DFT results

compacted amorphous SiO₂, one NO molecule, at one cell's bottleneck, in a ring of 8 Si and 8 O atoms, centred 1.68 Å from the nearest atom of the undisturbed glass, closest contact N to O 2.36 Å, at the transition state by r2SCAN+rVV10 (remark: the glass is a bond-switching model; the search can miss sites where the gas takes an electron or reacts; a lower path may be missing) => net charge of the molecule from Bader analysis -0.05 e, fraction of the gas-phase spin moment remaining localized on the molecule 0.95, separation of the bonded atoms in the molecule 1.167 Å, largest shift in position of a host atom 1.01 Å, strain energy of the glass network 0.67 eV, residual strain energy E_strain after removing the gas 0.08 eV